Simulation summary

crystal & symmetry & theory & remark & enthalpy of mixing ΔH_mix from the P-3m1 end members IrNi3Cu2 and IrRu3Cu2 [meV per atom] \\
\hline
IrNi2RuCu2 & C2/m, #12 & r²SCAN & doubtful: it includes the strain energy of another functional's geometry & 30.92 \\